{"formula": "ordered Cd₀.₅Zn₀.₅S", "sg": "P3m1, No. 156", "case": "+2% biaxial strain in the (10-10) plane", "xc": "RPBE", "theoretical energy gap [eV]": 1.33}
{"formula": "Mg₃Be₃Zn₂S₈", "sg": "C2/m, No. 12", "xc": "HSE06@PBE", "theoretical energy gap [eV]": 2.08}
{"formula": "Ag₂Pb", "sg": "Fm3̄m, No. 225", "xc": "revPBE+D3(BJ)", "theoretical energy gap [eV]": 0.00}
{"formula": "HfTiO4", "sg": "R-3m", "case": "on the lattice of HfZrO4", "xc": "GGA-PBE", "theoretical energy gap [eV]": 1.34, "experiment": "HfTiO4 (orthorhombic, Pbcn): optical gap = 3.42 eV (film, annealed, indirect allowed transition, XPS Hf:Ti 0.38:0.62, optical absorption)"}
{"formula": "AlTlS₂", "sg": "P6₃/mmc, No. 194", "case": "on the lattice of ScTlS2", "xc": "GGA-PBEsol", "remark": "doubtful: the gap is so narrow that the bands may be crossed or inverted", "theoretical energy gap [eV]": 0.10}
{"formula": "Sr₂ZrHfO₆", "sg": "Fm3̄m, No. 225", "xc": "GGA-PBEsol", "theoretical energy gap [eV]": 3.53}
{"formula": "Ta2NbAsO10", "sg": "Amm2", "case": "+3% biaxial strain in the (001) plane, other dimensions held", "xc": "HSE06@PBE", "theoretical energy gap [eV]": 4.26}
{"formula": "Li₃Bi", "sg": "P6₃/mmc, No. 194", "case": "-1.6% uniaxial strain along [0001]", "xc": "PBE+D3", "theoretical energy gap [eV]": 0.43, "experiment": "unstrained Li3Bi (Fm-3m): band gap = 0.7 eV (thermal gap)"}